interface-adjacent H interstitial in the SiO2/GaN(1-100) heterostructure, amorphous SiO2 layer, 3.5 Å away from interface 2, bonded to 1 oxygen when the charge is +1 and to 1 silicon when it is -1
functional: HSE06 hybrid DFT
remark: one site in one model; one charge is only metastable; its depth differs with its charge; this method missed its lab check
transition level above valence band of GaN (+1/0): 4.60 eV
transition level below conduction band of GaN (+1/0): -1.39 eV
transition level above valence band of amorphous SiO2 (+1/0): 5.76 eV
transition level below conduction band of amorphous SiO2 (+1/0): 1.71 eV

α-cristobalite SiO2(101) slab with single (Q3) silanols at a coverage of 4.9 nm⁻², surface O atom (bonded to Si, and to In of the adsorbate; accepting an H bond from O; 0.4 Å below the adsorbate-free surface's top heavy atom) beside the adsorbed product of the step O-InMe2* + NH3 → O-InMe(NH2)* + CH4 (earlier: InMe3 binds at O-H and loses Me as CH4), coverage 0.61 × 10¹⁴ cm⁻²
functional: r2SCAN+rVV10
remark: the product may have lower forms
bond length O-Si: 1.60 Å
bond length O-In (to the adsorbate): 2.06 Å
hydrogen-bond length from H to its acceptor (accepted from O): 2.22 Å

α-PbO2 form of TiO2 co-doped on the Ti sublattice with 1 In and 1 Ta per 16 formula units, lowest in energy of the arrangements tried, cell shape and volume relaxed
functional: DFT-LDA
remark: the same calculation in r2SCAN+rVV10 missed its lab check; the rutile cell can't hold a distortion that may lower it; these methods wrongly put other TiO2 phases below rutile; the α-PbO2-type cell's phonons weren't tested
energy relative to the rutile phase: -37.1 meV per formula unit

a-InGaO (In:Ga = 1:1), Ga atom (bonded to 4 O; to 5 O without the defect; 2.19 Å from the defect) at an O vacancy (charge +2; the missing O was bonded to 3 Ga; nearest metals Ga at 2.0 Å, Ga at 2.2 Å, Ga at 2.3 Å, Ga at 3.2 Å and In at 3.5 Å)
functional: r2SCAN meta-GGA
remark: not checked against measurements; a learned potential made the glass; without the cell's charged background, about 0.2 eV higher per unit of positive charge; with the core hole its sign may differ
initial-state Ga 1s binding-energy shift (relative to its element's mean in the defect-free film): -0.12 eV
initial-state Ga 1s binding-energy shift (relative to the same atom without the defect): -0.10 eV